With PBEsol on r2SCAN+rVV10 geometries, we obtain for a free-standing (101) film of 8 cation layers cut from polar orthorhombic (Pca21) Hf0.5Zr0.5O2 (polar axis c, Hf and Zr in alternate planes, with 1 × (3 O replaced by 2 N) on each face per 37 Å² cell, faces named by its polarization as cut) (remark: not checked against measurements; the film left that phase as it relaxed, and what it became depends on the search) an excess energy per surface area (mean of both faces, relative to the crystal and free NH3 and H2O at 0 K) of 3.418 J/m², an energy relative to the bulk monoclinic (P21/c) phase and free NH3 and H2O at 0 K of 1036.5 meV per cation and a vacuum level at the polarization's positive face minus that at its negative face of 0.06 eV.